Calculated properties

1. Bi₃AsS₃ (R3m): GGA-PBEsol density ρ 6.642 g/cc, nearest-neighbor distance averaged over all atoms 2.384 Å, unit-cell parameter a 10.29 Å, lattice constant c 6.533 Å, average Bi-site bond length (3 nearest neighbors) 2.893 Å
2. HfTiCoSi2 (I-4m2): PET-OMat-S (machine-learned potential) incompressibility 159 GPa